Simulation summary

At the r2SCAN level, Hᵢ× in KNa₂YI₆ [No. 146] (relative to the pure elements, supercell of 30 atoms) shows a formation energy of 2.0 eV.
At the PBEsol level, V_{In}× (site 5 of 5) in ScIn₅N₆ [No. 156] (relative to the pure elements, supercell of 36 atoms) shows a formation energy of 6.7 eV.
According to SCAN+rVV10, Ta_{W}× (site 2 of 2) in Ti₂TaW₃N₆ [No. 25] (relative to the pure elements, supercell of 24 atoms) (remark: doubtful: it includes the strain energy of another functional's geometry) has a formation energy of -2.0 eV.
At the HSE06 level, V_{Sn}× in Pd₉Sn₂Bi [No. 123] (relative to the pure elements, supercell of 24 atoms) (remark: doubtful: it includes the strain energy of another functional's geometry) shows a formation energy of 3.5 eV.
At the r2SCAN level, a neutral Rh-on-Pd antisite (site 1 of 3) in Ca4RhPd3 [P4/mmm] (32-atom cell, from the pure elements) shows a formation energy of 0.8 eV.
According to r2SCAN+SOC, V_{Pd}× in Ca₄Pd₂Au [No. 166] (relative to the pure elements, supercell of 28 atoms) (remark: doubtful: it includes the strain energy of another functional's geometry) has a formation energy of 1.6 eV.
At the r2SCAN level, Ga_{Cu}× (site 2 of 2) in Cu₂GaAlO₄ [No. 51] (relative to the pure elements, supercell of 32 atoms) shows a formation energy of 0.5 eV.
According to PET-OMat-S (machine-learned potential), V_{Rh}× in Ca₂RhIn₃ [No. 194] (relative to the pure elements, supercell of 36 atoms) has a formation energy of 1.6 eV.
At the SevenNet-0 (machine-learned potential) level, a neutral Rh interstitial in ZrRhAl5 [P4/mmm] (28-atom cell, from the pure elements) shows a formation energy of -1.5 eV.
At the PBEsol level, K_{Cs}× in Cs₂KCdF₆ [No. 12] (relative to the pure elements, supercell of 30 atoms) shows a formation energy of 0.3 eV.
According to r2SCAN, V_{Al}× (site 1 of 3) in Ba₂MgZn₃Al₄ [No. 115] (relative to the pure elements, supercell of 30 atoms) has a formation energy of 1.2 eV.
At the r2SCAN+SOC level, v_{C}× (next to 2 Hf, 3 Ta and 1 V) in HfTa₄VC₄ [No. 10] (relative to the pure elements, supercell of 30 atoms) (remark: doubtful: it includes the strain energy of another functional's geometry) shows a formation energy of 2.3 eV.
According to PBEsol, V_{Ga}× in HfZnGa₂ [No. 123] (relative to the pure elements, supercell of 32 atoms) has a formation energy of 1.3 eV.
At the r2SCAN level, V_{As}× (next to 4 Al) in InAl₃P₂As₂ [No. 156] (relative to the pure elements, supercell of 32 atoms) shows a formation energy of 4.5 eV.
According to r2SCAN, Ga_{As}× (site 2 of 8) in In₃GaAl₄As₈ [No. 8] (relative to the pure elements, supercell of 32 atoms) (remark: doubtful) has a formation energy of 2.5 eV.
At the r2SCAN level, a neutral As vacancy (site 3 of 3) in In3Ga3N2As4 [Cm] (36-atom cell, from the pure elements) shows a formation energy of 3.1 eV.
According to PBEsol, a neutral Zn-on-Hf antisite in HfTiIr2Co2Zn2 [P-4m2] (32-atom cell, from the pure elements) has a formation energy of 1.8 eV.
According to MS0, V_{Pd}× (next to 3 Ag and 9 Pd) in Pd₄Ag [No. 166] (35-atom simulation cell, Pd-rich chemical potentials) (remark: doubtful: it includes the strain energy of another functional's geometry) has a formation energy of 1.4 eV.
According to MACE-MPA-0 (machine-learned potential), V_{Ga}× (site 4 of 5) in Ga₅Al₂As₆Sb [No. 160] (relative to the pure elements, supercell of 42 atoms) has a formation energy of 2.6 eV.
At the PBEsol level, V_{Ag}× in Co₂AgAl₄ [No. 166] (relative to the pure elements, supercell of 28 atoms) shows a formation energy of 0.8 eV.
According to r2SCAN, S_{Te}× (site 1 of 2) in Y₈As₃Te₄S [No. 166] (relative to the pure elements, supercell of 32 atoms) has a formation energy of -0.8 eV.
According to r2SCAN, Se_{S}× (site 1 of 2) in Cd₂Zn₂S₃Se [No. 38] (relative to the pure elements, supercell of 32 atoms) has a formation energy of 0.2 eV.
At the r2SCAN level, Pt_{Ir}× in BaIrPtGa₂ [No. 129] (relative to the pure elements, supercell of 30 atoms) shows a formation energy of -0.8 eV.
At the PET-OMat-S (machine-learned potential) level, V_{Au}× in CaAu₂ [No. 74] (24-atom simulation cell, Ca-rich chemical potentials) shows a formation energy of -0.1 eV.